First-principles data

- NiRhPdPt (I-4m2, #119): r2SCAN shear modulus 94.0 GPa, E 247 GPa, transverse contraction ratio 0.31, mass per unit volume 13.9 g cm⁻³, bulk modulus 222 GPa, A^U 0.82
- SrIn$_{5}$Ga$_{2}$ (Immm, #71): r2SCAN shear modulus 10.2 GPa, E 28.2 GPa, transverse contraction ratio 0.39, mass per unit volume 6.35 g cm⁻³, bulk modulus 41.7 GPa, A^U 1.3
- Mg$_{6}$Rh$_{2}$Pt (P-3m1, #164): r2SCAN shear modulus 45.0 GPa, E 115 GPa, transverse contraction ratio 0.28, mass per unit volume 6.06 g cm⁻³, bulk modulus 85.5 GPa, A^U 0.86
- ordered YIn$_{0.75}$Ga$_{0.25}$ (P4/mmm, #123): r2SCAN shear modulus 26.1 GPa, E 68.8 GPa, transverse contraction ratio 0.32, mass per unit volume 6.27 g cm⁻³, bulk modulus 63.4 GPa, A^U 4.2
- Ca2Mg12Al7 (P-3): r2SCAN shear modulus 27.2 GPa, E 68.2 GPa, transverse contraction ratio 0.25, mass per unit volume 2.05 g cm⁻³, bulk modulus 43.9 GPa, A^U 0.58
- C9H14N2O2S2 (P-1): r2SCAN+rVV10 shear modulus 3.9 GPa, E 10.5 GPa, transverse contraction ratio 0.35, mass per unit volume 1.47 g cm⁻³, bulk modulus 11.3 GPa, A^U 7.4
- LiCdMoF$_{6}$ (P-31c, #163): r2SCAN+U shear modulus 26.5 GPa, E 70.8 GPa, transverse contraction ratio 0.34, mass per unit volume 4.74 g cm⁻³, bulk modulus 71.5 GPa, A^U 1.1
- ScPd$_{2}$Ga$_{2}$Sn (P-3m1, #164): r2SCAN shear modulus 11.7 GPa, E 33.8 GPa, transverse contraction ratio 0.44, mass per unit volume 8.17 g cm⁻³, bulk modulus 93.6 GPa, A^U 30
- In$_{2}$Ga$_{3}$P$_{3}$S$_{3}$ (Pmm2, #25): r2SCAN shear modulus 27.2 GPa, E 69.2 GPa, transverse contraction ratio 0.27, mass per unit volume 4.09 g cm⁻³, bulk modulus 50.8 GPa, A^U 1.7
- Zr5Pb3Ge (P63/mcm): r2SCAN shear modulus 69.6 GPa, E 172 GPa, transverse contraction ratio 0.24, mass per unit volume 9.56 g cm⁻³, bulk modulus 109 GPa, A^U 0.01
- La$_{2}$MgIr$_{2}$ (C2/c, #15): r2SCAN shear modulus 28.9 GPa, E 77.6 GPa, transverse contraction ratio 0.34, mass per unit volume 9.74 g cm⁻³, bulk modulus 83.0 GPa, A^U 0.53
- Zr$_{3}$NiO (Cmcm, #63): r2SCAN shear modulus 75.0 GPa, E 195 GPa, transverse contraction ratio 0.30, mass per unit volume 7.21 g cm⁻³, bulk modulus 162 GPa, A^U 0.23
- BaPd$_{5}$Al$_{2}$ (Immm, #71): r2SCAN shear modulus 39.9 GPa, E 105 GPa, transverse contraction ratio 0.31, mass per unit volume 8.12 g cm⁻³, bulk modulus 93.1 GPa, A^U 0.32
- Ti$_{4}$IrPd (P4/mmm, #123): r2SCAN shear modulus 76.7 GPa, E 200 GPa, transverse contraction ratio 0.30, mass per unit volume 8.70 g cm⁻³, bulk modulus 168 GPa, A^U 0.98
- Y5IrTe4 (I4/mmm): r2SCAN+rVV10 shear modulus 36.4 GPa, E 92.0 GPa, transverse contraction ratio 0.26, mass per unit volume 6.81 g cm⁻³, bulk modulus 65.0 GPa, A^U 1.0
- NbMnRh₂ (P4/mmm): r2SCAN shear modulus 77.3 GPa, E 207 GPa, transverse contraction ratio 0.34, mass per unit volume 9.93 g cm⁻³, bulk modulus 208 GPa, A^U 0.38
- Zr$_{6}$CO (P-31c, #163): r2SCAN shear modulus 57.5 GPa, E 151 GPa, transverse contraction ratio 0.31, mass per unit volume 6.42 g cm⁻³, bulk modulus 132 GPa, A^U 0.53
- YRhGa3 (Pm-3m): r2SCAN shear modulus 58.9 GPa, E 151 GPa, transverse contraction ratio 0.28, mass per unit volume 7.66 g cm⁻³, bulk modulus 115 GPa, A^U 0.13
- YTiMnGe$_{2}$ (I-4m2, #119): r2SCAN shear modulus 53.9 GPa, E 135 GPa, transverse contraction ratio 0.25, mass per unit volume 6.04 g cm⁻³, bulk modulus 88.5 GPa, A^U 0.28
- AlCr$_{4}$Te$_{8}$ (F-43m, #216): r2SCAN+rVV10 shear modulus 15.1 GPa, E 40.6 GPa, transverse contraction ratio 0.34, mass per unit volume 5.88 g cm⁻³, bulk modulus 43.7 GPa, A^U 0.01
- SrRhPtGa$_{2}$ (P4/nmm, #129): r2SCAN shear modulus 34.5 GPa, E 93.4 GPa, transverse contraction ratio 0.35, mass per unit volume 9.01 g cm⁻³, bulk modulus 106 GPa, A^U 0.08
- ScRh$_{5}$Ga$_{4}$ (P4/mmm, #123): r2SCAN shear modulus 63.7 GPa, E 172 GPa, transverse contraction ratio 0.35, mass per unit volume 9.88 g cm⁻³, bulk modulus 195 GPa, A^U 0.41
- Ca$_{3}$CuAl$_{3}$Sn$_{2}$ (P-62m, #189): r2SCAN shear modulus 42.2 GPa, E 102 GPa, transverse contraction ratio 0.20, mass per unit volume 4.09 g cm⁻³, bulk modulus 57.0 GPa, A^U 0.27
- AgSnGe$_{2}$Te$_{4}$ (P2/m, #10): r2SCAN+rVV10 shear modulus 24.9 GPa, E 65.1 GPa, transverse contraction ratio 0.31, mass per unit volume 6.85 g cm⁻³, bulk modulus 56.7 GPa, A^U 1.2